Ga4Al2AsSb5 (P1), neutral Ga-on-Al antisite (next to 4 Sb), 36-atom cell by HSE → computed max. energy gap near EF 0.571 eV, computed energy of the lowest unoccupied state relative to the highest occupied state 0.571 eV
chalcopyrite As2SiZn, substitutional Pt impurity at the Zn site (Pt_Zn), 1 out of 10 by HSE → computed max. energy gap near EF 0.855 eV, computed energy of the lowest unoccupied state relative to the highest occupied state 0.855 eV; vs experiment: undoped As2SiZn (chalcopyrite, I-42d): band gap = 1.7 eV (298 K)
Sr2OBr2 (Ibam) by HSE → computed max. energy gap near EF 4.836 eV, computed energy of the lowest unoccupied state relative to the highest occupied state 4.836 eV
C2O6Ti (P2_1/c), substitutional Bi impurity at the Ti site (Bi_Ti), 1 out of 4 by DD-RSH-CAM (remark: doubtful) → computed max. energy gap near EF 2.427 eV
Ba3O4Pt (I4/mmm), substitutional Li impurity at the Pt site (Li_Pt), 1 out of 4 by r²SCAN → computed max. energy gap near EF 2.202 eV, computed energy of the lowest unoccupied state relative to the highest occupied state 0.000 eV
HfS3 (P21/m) by LC-ωPBE → computed max. energy gap near EF 6.649 eV, computed energy of the lowest unoccupied state relative to the highest occupied state 6.649 eV; vs experiment: optical gap = 2.8 eV (ZrSe3 type, optical absorption)
stannite-type CdCu2Se4Sn, substitutional Mn impurity at the Cu site (Mn_Cu), 25% Mn-doped by HSE (remark: doubtful: the moment doesn't fit the electron count, so bands are partly filled on this k-mesh) → computed max. energy gap near EF 0.473 eV, computed energy of the lowest unoccupied state relative to the highest occupied state 0.000 eV, net spin magnetic moment per cell 4.75 μ_B, highest spin moment of any atom 4.453 μ_B; vs experiment: undoped CdCu2Se4Sn (tetragonal, I-42m): band gap = 0.96 eV
BGa3InP5 (R3m), substitutional Al impurity at the In site (Al_In), 1 out of 7 by HSEsol → computed max. energy gap near EF 1.026 eV, computed energy of the lowest unoccupied state relative to the highest occupied state 1.026 eV